compound & system & theory & remark & NQCC C_Q for Ga-71 [MHz] & asymmetry parameter of the nuclear quadrupole interaction \\
\hline
a-InGaZnO4 (low density, 4.75 g/cc) & Ga atom (with a share of the trapped electrons; neighbours O at 1.84, 1.89 and 1.92 Å; nearest metal In at 2.62 Å; 3.68 Å from the defect) at interstitial H (charge -1; as a hydroxyl; nearest metals Ga at 2.4 Å, Zn at 2.5 Å, In at 2.5 Å, Zn at 3.0 Å and In at 3.0 Å) & LAK on r2SCAN geometries & such values missed their lab check; a learned potential made the glass; it may ionize in a larger cell; metals trap two of the electrons, and in HSE06 such forms are almost never as stable as charge +1 & 18.2 & 0.57 \\